Computed values

scheelite-type PbWO4 (space group I41/a), face: (0 0 1) by r2SCAN -> area-averaged γ of the equilibrium crystal shape (ECS) 0.34 J/m², Wulff area ratio A<sub>hkl</sub>/A<sub>total</sub> for the dominant form 47 %, flatness of the Wulff polyhedron 1, elongation of the equilibrium crystal shape 1.02, sphericity of the Wulff shape 0.92, E<sub>form</sub> (5 nm NP) -2.043 eV/atom
Mg<sub>2</sub>Rh<sub>3</sub>Sn(101) surface (space group Cmmm, orthorhombic) by r2SCAN -> surface energy per unit area 1.91 J/m²
FeGa<sub>8</sub>O<sub>28</sub>Si<sub>7</sub> (space group P1, triclinic) by PBE0 -> calculated electronic band gap 3.32 eV
HgSe<sub>4</sub>Zn<sub>3</sub> (space group Pmn2<sub>1</sub>, orthorhombic) by the study of doping limits (r²SCAN, against HSE06's band edges) -> E<sub>C</sub> − E<sub>F</sub> at the n-type doping limit -0.02 eV, p-type pinning level E<sub>pin</sub> − E<sub>VBM</sub> -0.46 eV, doping limit (lesser of n-type and p-type) -0.46 eV